PET-OMat-S (machine-learned potential) run on Zn4HgSTe4 [R3m] finished: B_0 = 43 GPa
LDA run on AlIn3As2Sb2(11-20) surface [P3m1], 8.8 Å slab finished: EA = 4.0 eV
HSE run on Co2Se3, (0001) film, about 10 Å thick, with Cr for the outermost Co (remark: doubtful: the cells may differ in a second way, such as a distortion that only some of them made, so their differences needn't come from the stated change) finished: density of electronic states g(E) within roughly 0.2 eV on either side of the Fermi level = 0.187 states/eV per atom
GGA-PBEsol run on SrRhAuGa2 [P4/nmm] finished: density of electronic states g(E) within roughly 0.2 eV on either side of the Fermi level = 0.439 states/eV per atom, Voigt–Reuss–Hill shear modulus = 30.92 GPa, Hill-averaged Young's modulus = 83.20 GPa, elastic stiffness c11 = 132.1 GPa, elastic stiffness c12 = 64.53 GPa, elastic stiffness c13 = 76.21 GPa
AM05 run on HgCd2MgTe4 [Amm2], Cd-site Zn (ZnCd), 1/8 substitution (remark: doubtful: it includes the strain energy of another functional's geometry) finished: substitution energy E_sub = 0.2 eV
HSE run on vanadium aluminium carbide MAX phase [P63/mmc], C-site O (O_C), 1/8 substitution (remark: doubtful: it includes the strain energy of another functional's geometry) finished: substitution energy E_sub = -1.4 eV
GGA-PBEsol run on Mo4WTa5(110) surface [P4/mmm], 9.0 Å slab finished: work function φ = 4.7 eV
HSE06+D3 run on Hf3Se4Te2 [C2/m] finished: average layer spacing d_avg = 6.558 Å
GGA-PBEsol run on PtK2I4 [P4/mmm] finished: orientationally averaged effective hole mass (harmonic average) = 1.982 m_0, Voigt–Reuss–Hill shear modulus = 5.32 GPa, Hill-averaged Young's modulus = 13.54 GPa, elastic stiffness c11 = 23.65 GPa, elastic stiffness c12 = 3.53 GPa, elastic stiffness c13 = 5.02 GPa
LDA run on AlAg2Pd3 [C2/m], neutral vacant Ag site (VAg) (site 3 of 3), supercell of 36 atoms finished: density of electronic states g(E) within roughly 0.4 eV on either side of the Fermi level = 0.273 states/eV per atom
GGA-PBEsol run on Ni3Pt2Co(010) surface [Cm], 7.9 Å slab finished: surface energy σ = 2.5 J/m²
v2-sregTM run on TaTi2HfN4 [P3m1] finished: density of electronic states g(E) within roughly 0.4 eV on either side of the Fermi level = 0.374 states/eV per atom
PET-OMat-S (machine-learned potential) run on GaNi2Sc3 [P4/mmm] finished: lowest optical phonon frequency at Γ (imaginary shown as negative) = 93.98 cm⁻¹
LDA run on Co2Al5 [P63/mmc] (remark: doubtful: it includes the strain energy of another functional's geometry) finished: formation enthalpy = -0.5 eV per atom [observed: formation enthalpy -70 kcal/mol (hexagonal)]
r²SCAN run on RhMo3 [Pm-3n] finished: cell length a = 4.961 Å, crystallographic density D_x = 10.63 g/cc, mean NN distance = 2.554 Å, mean Rh–neighbor distance (12 nearest neighbors) = 2.773 Å
optPBE-vdW run on Co2TiSc(110) surface [Fm-3m], 8.5 Å slab (remark: doubtful: it includes the strain energy of another functional's geometry) finished: surface energy σ = 1.7 J/m²
HSE run on Zn6TiSc2(10-10) surface [P6/mmm], 6.4 Å slab (remark: doubtful: it includes the strain energy of another functional's geometry) finished: surface energy σ = 1.5 J/m²
r2SCAN+D3(BJ)-ATM run on GeSiO4 [Cmmm] finished: calculated bandgap = 4.1 eV
GGA-PBEsol run on SrBa2SeO6(110) surface [Fm-3m], 8.8 Å slab finished: ionization potential (IP) = 4.9 eV
HSE run on SiGe(001) surface [Pnnm], 7.9 Å film with H-terminated surfaces finished: ionization potential (IP) = 5.0 eV
HSE run on W5Al2C3 [R-3m], Mo substituting for W (site 3 of 3), 1 in 20 (remark: doubtful: the cells may differ in a second way, such as a distortion that only some of them made, so their differences needn't come from the stated change) finished: density of electronic states g(E) within roughly 0.4 eV on either side of the Fermi level = 0.448 states/eV per atom
HSE run on VRh [Cmmm], (100) surface, 8.6 Å film (remark: doubtful: it includes the strain energy of another functional's geometry) finished: surface energy σ = 3.2 J/m²
GGA-PBEsol run on Zn6Se5Te(10-10) surface [P31m], 18.1 Å slab finished: ionization potential (IP) = 5.5 eV
HSE12s run on WZrBaN4(100) surface [P21/m], 10.9 Å slab finished: calculated bandgap = 2.4 eV